According to binary-encounter-Bethe (BEB) theory on Hartree-Fock orbitals with an ωB97M-V threshold, gaseous Sn(SH) (name: (sulfanyl)tin) (remark: this method missed its lab check) has a peak total electron-impact ionization cross section of 9.21 Å². At the binary-encounter-Bethe (BEB) theory on G0W0 levels//ωB97X-D3(BJ) level, gaseous PN (name: phosphorus mononitride) (remark: this method missed its lab check) shows a peak total electron-impact ionization cross section of 4.99 Å². According to binary-encounter-Bethe (BEB) theory on G0W0 levels//ωB97X-D3(BJ), gaseous NiBr2 (name: nickel dibromide) (remark: not checked against measurements) has a peak total electron-impact ionization cross section of 11.2 Å² and an electron energy at the peak of the ionization cross section of 70 eV. At the binary-encounter-Bethe (BEB) theory on G0W0 levels//ωB97X-D3(BJ) level, gaseous GaMe2(OMe) (name: methoxodimethylgallium) (remark: this method missed its lab check) shows a peak total electron-impact ionization cross section of 14.5 Å². At the binary-encounter-Bethe (BEB) theory on Hartree-Fock orbitals with an ωB97M-V threshold level, gaseous ICl (name: iodine monochloride) (remark: this method missed its lab check) shows a peak total electron-impact ionization cross section of 8.41 Å². According to binary-encounter-Bethe (BEB) theory on G0W0 levels//ωB97X-D3(BJ), gaseous CH2CN (name: cyanomethyl radical) (remark: this method missed its lab check) has a peak total electron-impact ionization cross section of 5.87 Å². According to binary-encounter-Bethe (BEB) theory on Hartree-Fock orbitals with an ωB97M-V threshold, gaseous GaMe(iBu) (name: isobutyl(methyl)gallium) (remark: this method missed its lab check) has a peak total electron-impact ionization cross section of 17.2 Å². At the binary-encounter-Bethe (BEB) theory on G0W0 levels//ωB97X-D3(BJ) level, gaseous pyridazine (remark: this method missed its lab check) shows a peak total electron-impact ionization cross section of 12.4 Å². At the binary-encounter-Bethe (BEB) theory on G0W0 levels//ωB97X-D3(BJ) level, gaseous AsHBr (name: bromohydridoarsenic) (remark: this method missed its lab check) shows a peak total electron-impact ionization cross section of 9.08 Å². According to binary-encounter-Bethe (BEB) theory on Hartree-Fock orbitals with an ωB97M-V threshold, gaseous InCl2(NMe2) (name: dichloro(dimethylamido)indium) (remark: this method missed its lab check) has a peak total electron-impact ionization cross section of 17.2 Å². At the binary-encounter-Bethe (BEB) theory on G0W0 levels//ωB97X-D3(BJ) level, gaseous GaHEt (name: ethylhydridogallium) (remark: this method missed its lab check) shows a peak total electron-impact ionization cross section of 10.2 Å². According to binary-encounter-Bethe (BEB) theory on G0W0 levels//ωB97X-D3(BJ), gaseous BCl(OH2) (name: aquachloroboron) (remark: this method missed its lab check) has a peak total electron-impact ionization cross section of 7.62 Å². According to binary-encounter-Bethe (BEB) theory on G0W0 levels//ωB97X-D3(BJ), gaseous AlMe2(OAc) (name: (acetato)dimethylaluminium) (remark: this method missed its lab check) has a peak total electron-impact ionization cross section of 16.9 Å². According to binary-encounter-Bethe (BEB) theory on G0W0 levels//ωB97X-D3(BJ), gaseous RuCp (name: (cyclopentadienyl)ruthenium) (remark: not checked against measurements) has a peak total electron-impact ionization cross section of 21.7 Å² and an electron energy at the peak of the ionization cross section of 67 eV. At the binary-encounter-Bethe (BEB) theory on G0W0 levels//ωB97X-D3(BJ) level, gaseous Ge(NH2)4 (name: tetraaminogermane) (remark: this method missed its lab check) shows a peak total electron-impact ionization cross section of 14.7 Å². According to binary-encounter-Bethe (BEB) theory on G0W0 levels//ωB97X-D3(BJ), gaseous AgCl(C2H4) (name: chloro(ethylene)silver) (remark: not checked against measurements) has a peak total electron-impact ionization cross section of 14.8 Å² and an electron energy at the peak of the ionization cross section of 74 eV.